DFT results

crystal	symmetry	functional	volume [Å³ per atom]
GaOBr (gallium oxide bromide)	Pmmn	r²SCAN	18.2
LuZrCN	R3m	r²SCAN	13.2